Simulation summary

- monoclinic hafnia (space group P2_1/c), Os-on-Hf substitution (OsHf), charge -1, spin 1/2, about C1 symmetry, nucleus: O with 3 Hf at 2.13 to 2.24 Å and 1 Os at 2.21 Å, 2.21 Å from the atom with the most spin: r²SCAN on HSE06 geometries (remark: in a test radical the isotropic part was over 25% off the all-electron value) a_iso(¹⁷O) -7.59 MHz, anisotropic part b of the ¹⁷O hyperfine interaction (A∥ = a_iso + 2b) -2.53 MHz
- baddeleyite (zirconium dioxide), H–Y complex (H(i)–Y(Zr)), charge -1, spin 1/2, about C1 symmetry, nucleus: O with 4 Zr at 2.15 to 2.26 Å, 3.87 Å from the atom with the most spin: DD-PBE0 on HSE06 geometries (remark: this charge is never the stable one) a_iso(¹⁷O) -0.77 MHz, anisotropic part b of the ¹⁷O hyperfine interaction (A∥ = a_iso + 2b) -2.87 MHz, eQV_zz/h at the ¹⁷O nucleus -0.62 MHz, net spin within the atom's Voronoi cell 0.031 electrons
- sapphire (aluminum oxide), Tc-on-Al substitution (TcAl), charge +3, spin 1/2, about C1 symmetry, nucleus: O with 3 Al at 1.92 to 2.10 Å and 1 Tc at 1.97 Å, 1.97 Å from the atom with the most spin: r²SCAN on HSE06 geometries (remark: in a test radical the isotropic part was over 25% off the all-electron value) a_iso(¹⁷O) -8.49 MHz, anisotropic part b of the ¹⁷O hyperfine interaction (A∥ = a_iso + 2b) -8.45 MHz
- HfZrO4 (HZO) (space group Pc), Ga–C complex (GaHf–CO), polar orthorhombic phase, Hf and Zr in alternate (001) planes, charge 0, spin 1/2, on the O site with 2 Hf and 1 Zr at a mean 2.11 Å, about C1 symmetry, nucleus: O with 1 C at 1.44 Å, 1 Hf at 2.11 Å and 2 Zr at 2.24 to 2.83 Å, 1.44 Å from the atom with the most spin: DD-PBE0 on HSE06 geometries (remark: this charge is never the stable one) a_iso(¹⁷O) -5.27 MHz, anisotropic part b of the ¹⁷O hyperfine interaction (A∥ = a_iso + 2b) -12.2 MHz, eQV_zz/h at the ¹⁷O nucleus -7.40 MHz, net spin within the atom's Voronoi cell 0.072 electrons